Calculated properties

Within HSE06, TlHfF7 in P21, monoclinic is found to have a computed smallest direct band-gap energy E_g,dir of 5.33 eV.
Within HSE06, LuYO2(O2) in Cm is found to have a computed smallest direct band-gap energy E_g,dir of 5.93 eV.